Task: estimate the r2SCAN meta-GGA result for a freestanding sheet of SnAsSe3 (180°-twisted bilayer with Se directly above non-interfacial Se).
Answer: density of states within about 0.2 eV of the Fermi energy 0.510 states/eV per atom

Task: estimate the rVV10 result for a sheet of Ni3GeTe2 (two layers, parallel, Te over Ge).
Answer: density of states within about 0.2 eV of the Fermi energy 0.644 states/eV per atom and interlayer binding energy of the bilayer 0.532 J/m2